DFT results

When the (100) surface of Tl2FeGeTe4 (I-42m) (12.3 Å film) is calculated with DFT (PBEsol), the valence band maximum below the vacuum level is 4.80 eV.
When the Au₂CsRbSe₂(010) surface (#38) (film thickness 3.6 Å) is calculated with DFT (PBE), the valence band maximum below the vacuum level is 3.82 eV.
We ran DFT (PBEsol) on the ordered MgS₀.₅Se₀.₅(110) surface (#123) (film thickness 13.3 Å) and found that its valence band maximum below the vacuum level is 5.42 eV.
When the thortveitite-type As₂Cd₂O₇(110) surface (film thickness 16.4 Å) is calculated with DFT (PBE), the valence band maximum below the vacuum level is 7.05 eV.
When the ordered Mg₀.₆Zn₀.₄O(100) surface (#12) (film thickness 8.6 Å) is calculated with HSE06+D4, the valence band maximum below the vacuum level is 5.39 eV.
When a sheet of Hf₄S₅Se₇Zr₂ is calculated with RPBE, the valence band maximum below the vacuum level is 5.69 eV.
When the CIn₂O(112̄0) surface (#187) (film thickness 3.9 Å) is calculated with DFT (PBEsol), the valence band maximum below the vacuum level is 4.83 eV.
We ran DFT (PBEsol) on a sheet of Al₈S₃SeTe₄ (remark: doubtful) and found that its valence band maximum below the vacuum level is 4.93 eV.